Calculated properties

compound & space group & functional & result \\
\hline
Ti2V2O7 & C2/m & r2SCAN+U & spin-spiral energy gain over the lowest collinear state 0.0 meV per magnetic atom; relative reduction in the energy cost of a spin twist due to competing magnetic couplings 0.00 %; spin-spiral turn angle between the closest neighbors that turn, measured from collinear alignment 0.00 °; spin rotation per unit length along the spiral propagation direction 0 ° per nm \\
K3FeAs2O6 & P-3m1, no. 164 & r2SCAN+U & spin-spiral energy gain over the lowest collinear state 0.1 meV per magnetic atom \\
ScWO4 & Cmmm & r2SCAN+U & spin-spiral energy gain over the lowest collinear state 0.2 meV per magnetic atom \\
alpha-Cu3V2O8 & P-1 & r2SCAN+U+rVV10 & spin-spiral energy gain over the lowest collinear state 0.0 meV per magnetic atom; spin-spiral turn angle between the closest neighbors that turn, measured from collinear alignment 0.00 °; spin rotation per unit length along the spiral propagation direction 0 ° per nm \\
Li4Ni3O3F4 & I4/mmm, no. 139 & r2SCAN+U & spin-spiral energy gain over the lowest collinear state 0.0 meV per magnetic atom; spin-spiral turn angle between the closest neighbors that turn, measured from collinear alignment 0.00 °; spin rotation per unit length along the spiral propagation direction 0 ° per nm \\
SrNiF4 & Cmc21, no. 36 & r2SCAN+U & spin-spiral energy gain over the lowest collinear state 0.0 meV per magnetic atom; spin-spiral turn angle between the closest neighbors that turn, measured from collinear alignment 0.00 °; spin rotation per unit length along the spiral propagation direction 0 ° per nm \\
double perovskite Nd2NiMnO6 & - & r2SCAN+U & spin-spiral energy gain over the lowest collinear state 0.0 meV per magnetic atom; relative reduction in the energy cost of a spin twist due to competing magnetic couplings 25 %; spin-spiral turn angle between the closest neighbors that turn, measured from collinear alignment 0.00 °; spin rotation per unit length along the spiral propagation direction 0 ° per nm \\